DFT results

crystal, symmetry, case, functional, ionization energy [eV], experimental value
zinc-blende GaAs, F-43m, "(110) surface, 4.0 Å film", PBE+D3(BJ), 5.2, "ionisation energy 5.49 eV ((110) face, photothreshold)"